Calculated properties

formula  space group  case  functional  remark  result
AlBr3⁻ formation by DEA to AlBr3(py) with loss of pyridine in the gas phase  -  py: pyridine  PBE0-D3(BJ)//ωB97X-D3(BJ)  not checked against measurements  thermochemical onset at 0 K 0.10 eV
HCl_ads → Cl_ads + H_ads on θ-CuAl2(001), Al-terminated  -  -  harmonic transition-state theory on rev-vdW-DF2  this method missed its lab check on barriers  log₁₀ of the forward rate constant kf (s⁻¹) at 200 °C 12.0; log₁₀ of the forward rate constant kf (s⁻¹) at 300 °C 12.0; log₁₀ of the forward rate constant kf (s⁻¹) at 400 °C 12.0; log10(k_rev/s⁻¹) at 300 °C, per site at unit coverages -0.4; log10 of the reaction probability per gas-surface collision at 300 °C -0.4
O3 adsorbed on bare Cu2O(111)  -  coverage 0.81 per nm², intact  rev-vdW-DF2//r2SCAN+rVV10  the gap nearly closes, so it's sensitive to the cell and method; distant slab atoms move, so it may depend on the cell's size; the surface is metastable, as it has a lower form  ΔE_ads (negative means binding) -2.19 eV
third intermediate in the aqueous cleavage of the Si-O bond of Si(OH)3-OSn(OH)3 (a cluster model of a silicate of Sn) by HF2⁻  -  3 further explicit waters, etchant at 1 mol/L, associative path; at this point: adduct  B3LYP-D4/C-PCM  -  distance between the central Si and the leaving O 1.889 angstrom; internuclear separation R(Si–F) of the new bond 1.706 angstrom; entering group–reaction centre–leaving group bond angle 175 degrees
α-quartz silicon dioxide  -  Fe substitutional on Si, charge 0, spin 2, about C2 symmetry, nucleus: O with 2 Si at 1.61 to 1.62 Å, 3.51 Å from the atom with the most spin, mean of 2 alike  DFT-HSE06  -  ¹⁷O isotropic hyperfine coupling constant -0.44 MHz; b(¹⁷O) in A∥ = a + 2b -0.28 MHz; ¹⁷O quadrupole coupling constant -5.50 MHz; quadrupole asymmetry parameter 0.18; net unpaired spin inside the atomic Voronoi polyhedron 0.001 electrons; local p-channel spin population (PAW-sphere projection) 0.001 electrons
adsorbed CH2NH2 on Ru(10-15)  -  -  rev-vdW-DF2  -  nearest surface Ru distance from adsorbate C 2.11 angstrom; nearest surface Ru distance from adsorbate N 2.15 angstrom; C-H bond length of the adsorbed species 1.10 angstrom; C-N bond length of the adsorbed species 1.48 angstrom; longest nitrogen-hydrogen bond length in the adsorbate 1.03 angstrom
gas-phase insertion Si(CH3)3(N(CH3)2) + SiF2 → CH3N(CH3)Si(CH3)2SiF2CH3  -  -  ωB97M-V//ωB97X-D3(BJ)  -  κ_Eckart (highest TS, 100 °C) 1.1; κ_Eckart (highest TS, 200 °C) 1.1; κ_Eckart (highest TS, 300 °C) 1; κ_Eckart (highest TS, 400 °C) 1
amorphous 2:1:1 indium-gallium-zinc oxide  -  Zn atom (bonded to 5 O at 1.97 to 2.09 Å), pristine, quenched model 4  LAK on r2SCAN geometries  such values missed their lab check; a learned potential made the glass  C_Q (e²qQ/h) of ⁶⁷Zn 22.0 MHz
isolated neutral Kr–Cs atom pair  -  collision: head-on, energy: CM frame, electronic state: lowest found  scalar-relativistic r2SCAN  not checked against measurements  distance of closest approach at 1000 eV 0.698 angstrom; distance of closest approach at 3000 eV 0.489 angstrom
TaI5 + SiI3 → TaI4 + SiI4 reaction with all species adsorbed on Si-terminated TaSi2(10-12)  -  -  rev-vdW-DF2  close to its periodic image, so may depend on the cell's size; a lower path, on which other bonds change too, may exist; the barrier may be far too high, as the path may not begin at the reactant's lowest pose; further bonds break past the saddle  tantalum-iodine distance in the activated complex (bond being broken) 3.88 angstrom; length of the forming I-Si bond in the transition state 2.85 angstrom; absolute value of the transition-state imaginary frequency, frozen slab 57 1/cm; net adsorbate charge at the transition state from Bader analysis -0.79 e; ZPE correction to Ea,fwd -0.01 eV
adsorbate-free W(110) surface  -  ordered monolayer of the thiol C12H10S (R-SH → RS* + ½ H2, R = biphenyl-4-yl)  rev-vdW-DF2  this kind of calculation missed its lab check  surface density that minimises the energy per adsorbed molecule (3.54, 4.04 and 4.72 compared) 3.54 molecules/nm²
otherwise clean AlAs(110)  -  reaction C2H5* → H* + C2H4(g) (β-hydride elimination; the group's β H atom goes to a surface As atom that is bonded to its site) at two bonded surface atoms (Al-C2H5 and bare As), 1.36 nm² cell  r2SCAN+rVV10  -  Bader charge of reacting As (TS) -1.44 e; Bader charge of reacting Al (TS) 2.15 e; Bader charge of reacting H (TS) -0.08 e
polar orthorhombic Hf0.5Zr0.5O2(111) thin film (space group Pca2_1) with chromium (111) top and bottom electrodes shorted together  -  single-domain cation-ordered film of 6 cation layers, sharp interfaces, bcc Cr electrodes strained to the film lattice, P relative to cubic fluorite  LDA on r2SCAN+rVV10 geometries  not checked against measurements; the electrode is strained by up to 6.0%; sensitive to spin  internal electric field along the film normal (positive along the polarization) 2.4 MV/cm
monoclinic indium gallium zinc oxide (InGaZnO4)  P2/m  Ir substitutional on Ga, ordered-cation model, ground-state structure for each q  DD-r2SCAN  not checked against measurements  relaxation volume in charge state +1 with the Fermi level at the valence band maximum 6.8 Å³; relaxation volume (charge state +1, electron reservoir at the CBM) 10.5 Å³
reaction Rh(EtCp)(cod)* + H* → Rh(cod)* + EtCpH* on Rh(211)  -  EtCpH: 1-ethylcyclopentadiene, cod: 1,5-cyclooctadiene  harmonic transition-state theory on optB88-vdW//rev-vdW-DF2  the same calculation in rev-vdW-DF2 missed its lab check on barriers; the barrier may be far too high, as the path may not begin at the reactant's lowest pose; only an estimate, as no saddle converged  log10 of the forward rate coefficient in s⁻¹ per surface site at 200 °C, for unit coverages of the reactants -0.4; log10 of the forward rate coefficient in s⁻¹ per surface site at 300 °C, for unit coverages of the reactants 2.2; log10 of the forward rate coefficient in s⁻¹ per surface site at 400 °C, for unit coverages of the reactants 4.1; log10(k_rev/s⁻¹) at 300 °C, per site at unit coverages -10.2
TiN(111), with a full layer of O in the places of the next N, and H on one O in three  -  O atom (in HO2; bonded to H and O, and to Ti of the surface) of reacted O2 (turned into HO2 (with H from the slab, on Ti)), coverage 1.08 per nm²  r2SCAN+rVV10  an idealized termination; other products may be lower  bond length d(O-H) 0.97 angstrom; O-O bond distance 1.47 angstrom; bond length between adsorbate O and surface Ti 2.17 angstrom; perpendicular height above the outermost heavy atom of the adsorbate-free substrate 2.4 angstrom